tetragonal GaAsO₄ (space group I4₁/amd) by LDA (remark: doubtful: it includes the strain energy of another functional's geometry) -> ΔEf -1.64 eV atom⁻¹; vs experiment: GaAsO4 (P3121): formation enthalpy = -240.6 kcal/mol (298 K)
triclinic Au₂InScSe₃S (space group P1) by PBEsol -> frequency of the lowest Γ-point optical mode (negative values denote imaginary frequencies) 39.14 cm-1
β-BeO, +4.5% biaxial strain in the (110) plane by r2SCAN -> lattice parameter a 4.660 angstrom, lattice constant c 2.804 angstrom, density 2.734 g cm⁻³, avg. NN distance rNN 1.663 angstrom, shortest center-to-vertex distance in the Be coordination polyhedron 1.646 angstrom, maximum first-shell bond length around beryllium 1.700 angstrom; vs experiment: unstrained BeO (rutile, P42/mnm): density = 2.69 g/cm³ (high-temperature form, above about 2050 C); unstrained BeO (β, P42/mnm): a = 4.75, c = 2.74 Å (high-temperature phase, prepared at 2100 C, X-ray diffraction)
C2HgN2 (space group I-42d) by HSE06+D3(BJ) -> calculated lowest direct bandgap 6.381 eV